At the r2SCAN+rVV10 level, Sc₄SeS₂ in #166 shows a theoretical density of 3.91 g cm⁻³, a formation energy ΔEcp relative to the most competing phases of 34 meV per atom, a cohesive energy Ec of 5.43 eV per atom and a density of states at the Fermi level of 0.45 per eV per atom.